DFT results

crystal  system  functional  remark  result
bare silicon (001) surface with a 2×1 reconstruction  band of the wag of GeH2 bonded to Ge and Si (one mode per cell) at the reacting site after the step Ge2H6(g) → Ge2H5* + H* (at neighbouring atoms of two dimers in one row (bare Si and bare Si)), 2.4 nm² per periodic cell  PBEsol  not checked against measurements; the product may have lower forms  infrared intensity per cell for polarization perpendicular to the surface 32 km/mol
clean Si0.5Ge0.5(001)-2×1  band of the Si-Si stretch of SiH bonded to two Cl and Si (mixed with the motion of the slab's own bonds; symmetric Si-Cl stretch of Cl bonded to Si; one mode per cell) at the reacting site after the step SiH2Cl2(g) → SiHCl2* + H* (at the two atoms of one dimer (bare Si and bare Si)), 2.5 nm² per periodic cell  r2SCAN+rVV10  not checked against measurements; this method's intensities are noisy on Si and Ge, and weak ones by twofold or more; the product may have lower forms  infrared intensity per cell for polarization perpendicular to the surface 5.5 km/mol
(0001) surface of GaN with three quarters of the outermost gallium atoms bonded to NH$_2$ and the remainder to NH$_3$  band of the N-H stretch of hydrogen-bonded NH3 bonded to Ga (the 3rd highest in wavenumber of 3 such; 3 modes per cell), 1.0 nm² per periodic cell  r2SCAN+rVV10  not checked against measurements; the slab has an unscreened polarization field  infrared intensity per cell for polarization perpendicular to the surface 1.6 km/mol
β-Si$_3$N$_4$(0001) with NH$_2$ and NH coverages of 6.0 and 6.0 nm⁻²  band of the symmetric C-H stretch of CH3 bonded to Si (2 modes per cell) at the reacting site after the step N-H* + SiMe3(NMe2) → N-SiMe2(NMe2)* + CH4, 1.5 nm² per periodic cell  r2SCAN+rVV10  not checked against measurements; the product may have lower forms  infrared intensity per cell for polarization perpendicular to the surface 5.9 km/mol
hydroxylated m-HfO$_2$(-111) surface (OH coverage: 2.3 nm⁻² terminal, 2.3 nm⁻² bridging)  band of the bend of OH bonded to Hf (one mode per cell) at the reacting site before the step O-H* + Hf(OMe)4 → O-Hf(OMe)3* + MeOH, 1.3 nm² per periodic cell  PBEsol  not checked against measurements  infrared intensity per cell for polarization perpendicular to the surface 16 km/mol
a-Ta$_2$O$_5$ terminated by OH at an areal density of 4.7 nm⁻²  band of the Ta-O stretch of OH bonded to Ta (the higher in wavenumber of 2 such; 3 modes per cell), 1.3 nm² per periodic cell  rev-vdW-DF2  not checked against measurements; one small patch, and a learned potential made the glass  infrared intensity per cell for polarization perpendicular to the surface 120 km/mol
a-SiO$_2$ terminated by OH at an areal density of 4.1 nm⁻²  band of the torsion of OH bonded to Si (the lower in wavenumber of 2 such; one mode per cell) at the reacting site after the step O-H* + SiMe3(NMe2) → O-SiMe2(NMe2)* + CH4, 1.5 nm² per periodic cell  PBEsol  not checked against measurements; one small patch, and a learned potential made the glass; the product may have lower forms; rough, from few k-points  infrared intensity per cell, sum of the two in-plane polarizations 340 km/mol
dimerized Ge(100)-(2×1) slab with one Ge–OH and one Ge–H bond per dimer (all Ge–OH on the same side of the row)  band of the O-H stretch of OH bonded to Ge (3 modes per cell) at the reacting site before the step O-H* + Hf(NEtMe)4 → O-Hf(NEtMe)3* + HNEtMe, 1.3 nm² per periodic cell  rev-vdW-DF2  not checked against measurements  infrared intensity per cell for polarization perpendicular to the surface 44 km/mol
(0001) surface of AlN with three quarters of the outermost aluminum atoms bonded to NH$_2$ and the remainder to NH$_3$  band of the scissor of NH2 bonded to Al (the lower in wavenumber of 2 such; 6 modes per cell), 1.0 nm² per periodic cell  PBEsol  not checked against measurements; the slab has an unscreened polarization field  infrared intensity per cell for polarization perpendicular to the surface 74 km/mol
bare α-Al2O3(0001)  band of the rock of CH3 bonded to N (the 3rd highest in wavenumber of 3 such; 2 modes per cell) at the reacting site after the step SiMe3(NMe2) → SiMe3* + NMe2*, 1.4 nm² cell  r2SCAN+rVV10  not checked against measurements; the product may have lower forms  infrared intensity per cell for polarization perpendicular to the surface 0.1 km/mol
hydrogen-terminated 4H-SiC(000-1) surface with bilayer-high steps  band of the bend of SiH bonded to three C (2 modes per cell) at the reacting site before the step SiH2(g) + H* → SiH3* (at a surface Si atom at a step's edge; with very narrow terraces), 2.6 nm² per periodic cell  r2SCAN+rVV10  not checked against measurements; less sure, as it couples to atoms that were held  infrared intensity per cell for polarization perpendicular to the surface 19 km/mol
hydroxylated (10-10) surface of wurtzite ZnO (3.0 terminal OH/nm², 3.0 bridging OH/nm², 3.0 H$_2$O/nm²)  band of the O-H stretch of hydrogen-bonded OH bonded to three Zn (4 modes per cell), 1.3 nm² per periodic cell  rev-vdW-DF2  not checked against measurements  infrared intensity per cell for polarization perpendicular to the surface 370 km/mol
clean Al(111)  band of the Al-Cl stretch of Cl bonded to Al (one mode per cell) at the reacting site after the step MoOCl4 → MoOCl3* + Cl*, 1.1 nm² per periodic cell  r2SCAN+rVV10  not checked against measurements; the product may have lower forms  infrared intensity per cell for polarization perpendicular to the surface 8.0 km/mol
hydroxylated bixbyite In2O3(111), with 3.4 bridging OH per nm²  band of the O-H stretch of OH bonded to two In (one mode per cell) at the reacting site before the step O-H* + HfCl4 → O-HfCl3* + HCl, 1.8 nm² cell  PBEsol  not checked against measurements  infrared intensity per cell for polarization perpendicular to the surface 15 km/mol
clean Si0.25Ge0.75(001)-2×1  band of the symmetric Si-H stretch of SiH2 bonded to two Si (one mode per cell) at the reacting site after the step Si2H6(g) → Si2H5* + H* (at the two atoms of one dimer (bare Si and bare Si)), 2.5 nm² per periodic cell  PBEsol  not checked against measurements; the product may have lower forms; rough, from few k-points  infrared intensity per cell, sum of the two in-plane polarizations 4.6 km/mol
clean AlAs(110)  band of the symmetric C-H stretch of CH3 bonded to C (3 modes per cell) at the reacting site after the step AsH2C(CH3)3(g) → AsHC(CH3)3* + H* (at two bonded surface atoms (bare Al and bare As)), 1.4 nm² cell  PBEsol  not checked against measurements; the product may have lower forms  infrared intensity per cell for polarization perpendicular to the surface 40 km/mol